Calculated properties

At the PBE0-D3(BJ)//ωB97X-D3(BJ) level, the gas-phase dissociative ionization e⁻ + HfCpF3 → HfF3⁺ + Cp + 2 e⁻ (remark: not checked against measurements) shows an Eth (thermochemical, 0 K) of 12.31 eV.

According to PBE0-D3(BJ)//ωB97X-D3(BJ), the gas-phase dissociative ionization e⁻ + HfF2 → HfF⁺ + F + 2 e⁻ (remark: not checked against measurements; the spin-orbit correction may lower a closed shell slightly too much) has an Eth (thermochemical, 0 K) of 13.70 eV.

According to r2SCAN-D4//ωB97X-D3(BJ), the gas-phase DEA reaction RuBr(CO)4 + e⁻ → Ru(CO)4⁻ + Br (remark: not checked against measurements) has an Eth (thermochemical, 0 K) of 0.35 eV.

According to PBE0-D3(BJ)//ωB97X-D3(BJ), the gas-phase dissociative ionization e⁻ + Hf(NEtMe)3 → Hf(NEtMe)2⁺ (rearranged) + NEtMe + 2 e⁻ (remark: not checked against measurements) has an Eth (thermochemical, 0 K) of 8.96 eV.